Simulation summary

## CaPt<sub>2</sub>Ga<sub>7</sub> (space group I4/mmm)
r²SCAN results
integrated solar absorptance A<sub>sol</sub> of an optically flat surface: 31 %
Q<sub>LSP</sub> (−ε′/ε″) at 633 nm: 0.49
reflectance at 633 nm: 65 %
light transmittance τ<sub>v</sub> of a layer of thickness 10 nm under daylight illumination: 21 %